Simulation summary

formula; system; functional; remark; result
amorphous Ga-Zn mixed oxide with a molar Ga-to-Zn ratio of 1:1; O atom (bonded to 2 Ga and 1 Zn at 1.80 to 1.95 Å), defect-free, melt-quenched sample 3; r2SCAN meta-GGA; "such values missed their lab check; a learned potential made the glass"; "¹⁷O C_Q 5.18 MHz; electric field gradient asymmetry parameter 0.55"
amorphous In-Zn mixed oxide with a molar In-to-Zn ratio of 5:1; O atom (bonded to 4 In at 2.14 to 2.35 Å), defect-free, melt-quenched sample 7; HSE06 on r2SCAN geometries; "such values missed their lab check; a learned potential made the glass"; ¹⁷O C_Q 3.67 MHz
amorphous In-Ga-Zn oxide (In:Ga:Zn = 3:2:1); "O atom (bonded to 1 In and 2 Ga; 2.71 Å from the defect) at an O vacancy with one H 2.3 Å away (charge -1; as H on metal; the missing O was bonded to 2 In and 2 Ga; the metals nearest to the vacant site are In at 1.8 Å, Ga at 2.2 Å, In at 2.4 Å, Ga at 2.4 Å and In at 2.8 Å)"; r2SCAN meta-GGA; "such values missed their lab check; a learned potential made the glass; metals trap two of the electrons, and in HSE06 such forms are almost never as stable as charge +1"; "¹⁷O C_Q 5.30 MHz; electric field gradient asymmetry parameter 0.88"
amorphous In-Zn mixed oxide with a molar In-to-Zn ratio of 1:2; O atom (bonded to 4 Zn at 1.96 to 2.09 Å), defect-free, melt-quenched sample 5; HSE06 on r2SCAN geometries; "such values missed their lab check; a learned potential made the glass"; ¹⁷O C_Q 2.24 MHz
a-InGaZnO (In:Ga:Zn = 2:1:2); "O atom (bonded to 1 In and 2 Ga; 2.69 Å from the defect) at interstitial H (charge -1; as H on metal; nearest metals Ga at 1.7 Å, In at 1.8 Å, Zn at 3.0 Å, In at 3.0 Å and Zn at 3.1 Å)"; LAK on r2SCAN geometries; "such values missed their lab check; a learned potential made the glass; usually not the lowest form at this charge; includes a lasting rearrangement of the glass"; ¹⁷O C_Q 4.86 MHz
a-InGaZnO (In:Ga:Zn = 1:2:1); "O atom (bonded to 2 Ga and 1 Zn; 2.91 Å from the defect) at an O vacancy holding one H (charge -1; as H on metal; the missing O was bonded to 2 In and 1 Ga; nearest metals Zn at 1.6 Å, Ga at 1.7 Å, In at 2.3 Å, In at 2.5 Å and In at 3.7 Å)"; LAK on r2SCAN geometries; "such values missed their lab check; a learned potential made the glass; metals trap two of the electrons, and in HSE06 such forms are almost never as stable as charge +1"; ¹⁷O C_Q -4.90 MHz
amorphous In-Ga mixed oxide with a molar In-to-Ga ratio of 1:1; "O atom (bonded to 2 In and 1 Ga; 3.23 Å from the defect) at an O vacancy (charge +2; the missing O was bonded to 3 Ga; nearest metals Ga at 2.2 Å, Ga at 2.2 Å, Ga at 2.8 Å, Ga at 2.9 Å and Ga at 3.5 Å)"; r2SCAN meta-GGA; "such values missed their lab check; a learned potential made the glass"; "¹⁷O C_Q 6.12 MHz; electric field gradient asymmetry parameter 0.26"
a-InGaZnO (In:Ga:Zn = 1:4:1); "O atom (bonded to 1 In, 1 Ga and 1 Zn; 2.98 Å from the defect) at interstitial H (charge -1; as H on metal; nearest metals Ga at 1.5 Å, Ga at 2.6 Å, Ga at 2.6 Å, In at 2.9 Å and Zn at 3.2 Å)"; HSE06 on r2SCAN geometries; "such values missed their lab check; a learned potential made the glass; usually not the lowest form at this charge; includes a lasting rearrangement of the glass"; ¹⁷O C_Q 5.98 MHz
amorphous In-Ga-Zn oxide (In:Ga:Zn = 10:1:1); O atom (bonded to 3 In at 2.02 to 2.18 Å), defect-free, quenched sample 5; HSE06 on r2SCAN geometries; "such values missed their lab check; a learned potential made the glass"; ¹⁷O C_Q 2.54 MHz
amorphous In-Zn mixed oxide with a molar In-to-Zn ratio of 1:1; "O atom (bonded to 2 In and 2 Zn; 3.56 Å from the defect) (the lower in coupling of 2 such) at an O vacancy (charge +2; the missing O was bonded to 1 In and 2 Zn; nearest metals Zn at 2.0 Å, Zn at 2.1 Å, In at 2.2 Å, Zn at 3.4 Å and Zn at 3.6 Å)"; HSE06 on r2SCAN geometries; "such values missed their lab check; a learned potential made the glass; the sign means little, as η is near 1"; ¹⁷O C_Q -1.36 MHz
a-InGaZnO (In:Ga:Zn = 2:3:1); "O atom (bonded to 4 Ga; 2.62 Å from the defect) at an O vacancy holding two H (charge +2; as one H on metal and a hydroxyl; the missing O was bonded to 1 In, 2 Ga and 1 Zn; nearest metals Ga at 1.8 Å, Ga at 2.3 Å, In at 2.4 Å, Zn at 2.8 Å and Ga at 3.4 Å)"; LAK on r2SCAN geometries; "such values missed their lab check; a learned potential made the glass; the sign means little, as η is near 1"; ¹⁷O C_Q -3.45 MHz
amorphous In-Ga oxide (In:Ga = 2:1); "O atom (bonded to 2 In and 1 Ga; 3.28 Å from the defect) at an O vacancy holding two H (charge 0; as two H on metals; the missing O was bonded to 2 In and 1 Ga; nearest metals Ga at 1.9 Å, In at 2.0 Å, In at 2.1 Å, In at 3.4 Å and In at 3.8 Å)"; HSE06 on r2SCAN geometries; "such values missed their lab check; a learned potential made the glass; the structure isn't a minimum in HSE06; includes a lasting rearrangement of the glass"; ¹⁷O C_Q 5.70 MHz
amorphous In-Zn mixed oxide with a molar In-to-Zn ratio of 1:5; "O atom (of a hydroxyl; neighbours Zn at 1.96 Å (which has 4 O), Zn at 2.00 Å (4 O), Zn at 2.21 Å (5 O); H at 0.976 Å; 0.98 Å from the defect) at interstitial H (charge -1; as a hydroxyl; nearest metals Zn at 2.3 Å, Zn at 2.5 Å, Zn at 2.5 Å, Zn at 2.5 Å and In at 2.8 Å)"; LAK on r2SCAN geometries; "such values missed their lab check; a learned potential made the glass; it may ionize in a larger cell; metals trap two of the electrons, and in HSE06 such forms are almost never as stable as charge +1; includes a lasting rearrangement of the glass"; "¹⁷O C_Q -5.89 MHz; electric field gradient asymmetry parameter 0.62"
amorphous Ga-Zn oxide (Ga:Zn = 1:5); "O atom (bonded to 4 Zn; 3.24 Å from the defect) at an O vacancy (charge 0; the missing O was bonded to 4 Zn; nearest metals Zn at 1.6 Å, Zn at 1.7 Å, Zn at 1.7 Å, Zn at 2.0 Å and Zn at 3.1 Å)"; HSE06 on r2SCAN geometries; "such values missed their lab check; a learned potential made the glass"; ¹⁷O C_Q 2.27 MHz
a-InGaZnO (In:Ga:Zn = 5:1:6); "O atom (bonded to 3 In and 1 Zn; 3.24 Å from the defect) at interstitial H (charge +1; as a hydroxyl; nearest metals In at 2.6 Å, In at 2.6 Å, Zn at 2.7 Å, Zn at 2.7 Å and In at 3.0 Å)"; HSE06 on r2SCAN geometries; "such values missed their lab check; a learned potential made the glass"; ¹⁷O C_Q 3.04 MHz
amorphous Ga-Zn mixed oxide with a molar Ga-to-Zn ratio of 1:2; "O atom (bonded to 1 Ga and 3 Zn; 3.32 Å from the defect) at interstitial H (charge -1; as a hydroxyl; nearest metals Zn at 2.4 Å, Zn at 2.5 Å, Ga at 2.6 Å, Zn at 2.7 Å and Ga at 3.2 Å)"; r2SCAN meta-GGA; "such values missed their lab check; a learned potential made the glass; the structure isn't a minimum in HSE06; metals trap two of the electrons, and in HSE06 such forms are almost never as stable as charge +1; includes a lasting rearrangement of the glass"; "¹⁷O C_Q -2.78 MHz; electric field gradient asymmetry parameter 0.48"